Calculations on an unsupported (100) nanosheet comprising 6 cationic layers of orthorhombic Pca21-ZrO2 (polar axis: c, supercell: 1×2 (51 Å²), surfaces: bare, defects per supercell: 2 Y_Zr + 1 V_O, dopant position: outermost cation layer) with LDA on r²SCAN+rVV10 geometries (remark: not checked against measurements; the doped film is only metastable) yield a solution energy with chemical potentials set by bixbyite-type Y2O3 and m-ZrO2 of -0.009 eV per Y and a change in E_vac(dopant side) − E_vac(far side) due to doping of -0.89 eV.